HSE gives the point defect Zn_Mn in theta-MnN (1-in-16 replacement) a ΔE_sub of 1.36 eV.
TASK predicts that the point defect Vac_Ti⁰ (site 2 of 3) in Ti₅C₃P₂ (R3̄m, No. 166) (calculated in a cell of 40 atoms) has a near-Fermi-level density of states (DOS, window half-width ≈ 0.4 eV) of 0.355 states/eV per atom.
rVV10 gives the point defect Bi_S (site 4 of 4) in Ta₂WVS₈ (P6̄m2, No. 187) (1-in-24 replacement) a near-Fermi-level density of states (DOS, window half-width ≈ 0.4 eV) of 0.572 states/eV per atom, a spin polarization near the Fermi level of -8.08 % and a maximum spin magnetic moment on a single atom of 0.872 Bohr magnetons.
WC gives a (112̄0)-cut slab of BaAlSnH (thickness: approx. 11 Å, indexing: ordered cell, substitution: I for outermost H) a VBM depth below vacuum of 4.12 eV.
GGA-PBEsol predicts that the point defect Hᵢ⁰ in Mn₂NiGe (P4/mmm, No. 123) (32 atoms per supercell, pure elements as reference) has a defect formation energy of -0.52 eV.
MACE-MPA-0 (machine-learned potential) predicts that Au8Ga2Sb (C2/m) has a ΔHf of -0.06 eV per atom.
vdW-DF-C09 predicts that the (001) surface of Pd2Au2Ag3 (C2/m) (12.5 Å film) has a calculated bandgap of 0.00 eV.
DFT-LDA predicts that the point defect Sb_Co⁰ in filled skutterudite Co₄SnSb₁₂ (calculated in a cell of 34 atoms) has a near-Fermi-level density of states (DOS, window half-width ≈ 0.4 eV) of 0.433 states/eV per atom.